First-principles data

Task: estimate the r2SCAN+U result for NaCr₃O₈ in No. 12.
Answer: theoretical min. direct gap 2.00 eV

Task: estimate the DFT-HSE06 result for MgSb₂Se₄ in No. 36.
Answer: theoretical min. direct gap 1.75 eV